r²SCAN-D4/SMD//B3LYP-D4 predicts that the aqueous cleavage of the Si-C bond of SiF3-CH=CH2 (a cluster model of a low-k film, as made or after a plasma) by water (3 additional explicit water molecules, pure water, associative mechanism) (remark: this method missed its lab check) has a Gibbs energy of the product complex relative to the separated reactants (25 °C) of -79.4 kJ/mol.
r²SCAN+rVV10 predicts that the band of the O-H stretch of hydrogen-bonded OH bonded to Ga and In (one mode per cell) at the reacting site before the step O-H* + O-AlMe2* → (O)2AlMe* + CH4 (earlier: AlMe3 monomer binds at O-H and loses Me as CH4) on InGaZnO₄ (amorphous, surface OH: 6.9 nm⁻²) (1.2 nm² surface cell) (remark: such values missed their lab check in r2SCAN+rVV10; one small patch, and a learned potential made the glass; noisy force constants) has a harmonic wavenumber of 3444 cm-1 and a harmonic wavenumber with D in place of H of 2512 cm-1.
DFT-HSE06 predicts that As at a substitutional site neighboring S at a substitutional site in diamond cubic silicon (charge 0, spin 1/2, about Cs symmetry, nucleus: S with 3 Si at 2.28 to 2.31 Å, part of the defect, 2.3 Å from the atom with the most spin) (remark: the cell is far too small for this state; the isotropic part lacks core polarization) has a principal ³³S hyperfine value (smallest in size) of 159 MHz, a principal ³³S hyperfine value (middle in size) of 160 MHz and a principal ³³S hyperfine value (largest in size) of 165 MHz.
rev-vdW-DF2 predicts that the band of the antisymmetric Si-C stretch of CH3 bonded to Si (one mode per cell) at the reacting site after the step SiMe3* → SiMe2* + Me* (earlier: SiMe3(NMe2) dissociates at its bond to NMe2) on bare Al(111) surface (1.1 nm² surface cell) (remark: not checked against measurements; the product may have lower forms) has an infrared intensity (per cell, field normal to the surface) of 0.0 km/mol.
DFT-r2SCAN gives an O atom (bonded to 3 In; 1.58 Å from the defect) at interstitial H (charge -1; as a hydroxyl; nearest metals In at 2.5 Å, Zn at 2.5 Å, In at 2.6 Å, In at 2.7 Å and In at 3.0 Å) in amorphous indium-zinc oxide (2:1 In:Zn) (remark: not checked against measurements; a learned potential made the glass; it may ionize in a larger cell; metals trap two of the electrons, and in HSE06 such forms are almost never as stable as charge +1; without the cell's charged background, about 0.2 eV higher per unit of positive charge; with the core hole its sign may differ) an initial-state O 1s binding-energy shift (relative to its element's mean in the defect-free film) of -0.11 eV and an initial-state O 1s binding-energy shift (relative to the same atom without the defect) of 0.07 eV.
HSE06-D3(BJ)//r²SCAN+rVV10 gives the reaction SiHCl3(g) → SiCl3* + H* (dissociative adsorption; SiCl3 goes to the Sn atom and H to the Ge atom) at the two atoms of one dimer (bare Ge and bare Sn) on bare Ge(001)-2×1 surface (2.56 nm² supercell) (remark: r2SCAN+rVV10 missed its lab check on barriers) an activation barrier (from the adsorbed state) of 0.92 eV, a transition-state energy (relative to the separated reactants) of 0.30 eV, a reverse barrier of 1.88 eV and an overall barrier (largest rise from any state to a later one) of 0.92 eV.
DFT-r2SCAN predicts that C on S's site next to C on S's site in 2H-MoS2 (P63/mmc) (2H polytype, at the measured lattice, charge -1, D3h symmetry) has a bond length C-C (at the defect) of 1.682 Å and a net spin moment of 1 μB.
DFT-HSE06 gives scandium substituting for hafnium near the interface of amorphous HfO₂ on amorphous InGaZn₄O₇ (at a depth of 0.7 Å in amorphous HfO₂ from interface 1, 5-fold coordinated by O) (remark: one site in one model; involves a charge at which the stack's own anions bond to each other; this method missed its lab check) a transition level above valence band of amorphous InGaZn4O7 (+1/-1) of 1.53 eV, a transition level below conduction band of amorphous InGaZn4O7 (+1/-1) of 0.95 eV, a transition level above valence band of amorphous HfO2 (+1/-1) of 1.25 eV and a transition level below conduction band of amorphous HfO2 (+1/-1) of 4.30 eV.
r²SCAN on r²SCAN+rVV10 geometries gives the reaction Si-O + H2 → Si-H + H-O of one molecule with one Si-O bond in Si₄O₅N₂ glass (single site selected for low ETS, d(Si–O) = 1.69 Å, θ(Si–O–Si) = 94°, attacked Si bonded to 3 N + 1 O, leaving O to 2 Si) (remark: not checked against measurements; a learned potential made the glass) an energy of the molecule beside the bond before it reacts (relative to the free gas and the empty glass) of 0.04 eV.
RPBE//r²SCAN+rVV10 gives the removal of one surface atom as CuF2(g) on F/Cu(100) with 23.7 F atoms nm⁻² adsorbed on the originally clean surface (1.01 nm² supercell) (remark: not checked against measurements; a rebuilt layer, which a real surface needn't reach; an upper bound) a removal energy (at the easiest site found, with any ligands taken from the surface) of 1.20 eV.
DFT-r2SCAN gives a Ga atom (bonded to 5 O; to 4 O without the defect; 3.68 Å from the defect) at an O vacancy (charge 0; the missing O was bonded to 3 Ga; nearest metals Ga at 1.4 Å, Ga at 1.7 Å, Ga at 2.0 Å, Ga at 3.3 Å and Ga at 3.7 Å) in non-crystalline In–Ga–Zn oxide with [In]:[Ga]:[Zn] = 1:4:1 (remark: not checked against measurements; a learned potential made the glass; includes a lasting rearrangement of the glass; with the core hole its sign may differ) an initial-state Ga 1s binding-energy shift (relative to its element's mean in the defect-free film) of 0.34 eV and an initial-state Ga 1s binding-energy shift (relative to the same atom without the defect) of 0.45 eV.
CCSD(T)//ωB97X-D3(BJ) predicts that the gas-phase dissociative electron attachment e⁻ + Htriaz → triaz + H⁻ (parent molecule: 1,3-diisopropyltriazene, triaz: the neutral radical of the 1,3-diisopropyltriazenido ligand) (remark: not checked against measurements) has a thermochemical threshold energy at 0 K of 3.18 eV.